First-principles data

Compound	Theory	Remark	Result
In(101) deposited on zircon-type ZrSiO$_{4}$(100)	r²SCAN+rVV10	this method failed a lab check: a work of adhesion's change between two substrates	work of interfacial separation per unit area 0.560 J m⁻²; W$_{adh}$ (upper limit 2 × metal surface energy) 0.558 J m⁻²; contact angle (CA) 85.4 deg
interface of AlN with Al$_{0.6875}$Ga$_{0.3125}$N, strained to AlN (10−10)	HSE06 + SOC	-	barrier height for electrons going from AlN to Al$_{0.6875}$Ga$_{0.3125}$N -0.486 eV; theoretical band gap E$_{g}$ of AlN 5.64 eV; theoretical band gap E$_{g}$ of Al$_{0.6875}$Ga$_{0.3125}$N 4.86 eV
TiN(100) on SiC(110) (F-43m)	r²SCAN+rVV10	this method failed a lab check: work of separation	interface separation energy 2.47 J m⁻²
Sr$_{3}$V$_{2}$O$_{8}$(01-12) on CdZnTe$_{2}$(100) [zincblende (110)]	r²SCAN+rVV10	-	interface separation energy 0.496 J m⁻²; minimum interfacial distance 1.94 Å; interface dipole potential step ΔV -0.988 eV